GGA-PBE gives rhombohedral ordered LiTa0.5Nb0.5O3 (R-3) (uniaxially strained by +1.5% along [0001], zero transverse strain) a mean nearest-neighbor separation of 2.006 Å, a minimum first-shell distance around Li of 2.026 Å and a longest Li bond length in the first coordination shell of 2.026 Å.
DFT-LDA gives rhombohedral Ru2N (R-3m) (lattice fixed to that of Mo2N) a mean nearest-neighbor separation of 2.130 Å and an avg. NN distance at the Ru site (3 neighbors) of 2.130 Å.
PBE+D3(BJ) gives V2S3Se (P3m1) (on the lattice of Sn2S3Se) a mean nearest-neighbor separation of 2.460 Å and an avg. NN distance at the V site (6 neighbors) of 2.481 Å.
GGA-PBEsol gives orthorhombic TiGeO4 (Cmmm) (lattice fixed to that of ZrGeO4) a mean nearest-neighbor separation of 1.984 Å and an avg. NN distance at the Ti site (6 neighbors) of 2.020 Å.
GGA-PBE gives orthorhombic ordered Hf1.5Zr0.5N (Amm2) (under biaxial strain of -3% in the (001) plane, other dimensions fixed) a mean nearest-neighbor separation of 2.191 Å, a minimum first-shell distance around Hf of 2.166 Å and a longest Hf bond length in the first coordination shell of 2.227 Å.
GGA-PBEsol gives Bi2Sb2P3Br3 (Cm) (on the lattice of Bi2Sb2P3I3) a mean nearest-neighbor separation of 2.598 Å and a Br-site bond distance averaged over the first neighbor shell of 2.849 Å.
GGA-PBEsol gives trigonal GeSi11 (P3m1) (lattice fixed to that of SnSi11) a mean nearest-neighbor separation of 2.387 Å and an avg. NN distance at the Ge site (4 neighbors) of 2.413 Å.
GGA-PBEsol predicts that rhombohedral Hf2ZrSiO8 (R3m) (lattice fixed to that of Hf2ZrTiO8) has a mean nearest-neighbor separation of 2.065 Å and an avg. NN distance at the Si site (8 neighbors) of 2.033 Å.
GGA-PBEsol gives monoclinic CaAgZn (C2/m) (under biaxial strain of +1.5% in the (001) plane, other dimensions fixed) a mean nearest-neighbor separation of 2.808 Å, a minimum first-shell distance around Ca of 3.151 Å and a longest Ca bond length in the first coordination shell of 3.873 Å.
r2SCAN meta-GGA predicts that orthorhombic Ru7Rh (Amm2) (shear strain of +1.2% between the [001] and [100] directions) has a mean nearest-neighbor separation of 2.633 Å, a minimum first-shell distance around Rh of 2.661 Å and a longest Rh bond length in the first coordination shell of 2.734 Å.
GGA-PBE gives a free-standing 2D crystal of NbMoS3Se (+1.5% uniaxial strain along the shortest lattice vector, other dimensions fixed) a mean nearest-neighbor separation of 2.454 Å, a separation of the outermost nuclei along the surface normal of 3.251 Å, a minimum first-shell distance around Nb of 2.468 Å and a longest Nb bond length in the first coordination shell of 2.622 Å.
DFT-LDA predicts that monoclinic WMo6CrN8 (Pm) (under biaxial strain of +2% in the (001) plane, other dimensions fixed) has a mean nearest-neighbor separation of 2.129 Å, a minimum first-shell distance around N of 2.074 Å and a longest N bond length in the first coordination shell of 2.227 Å.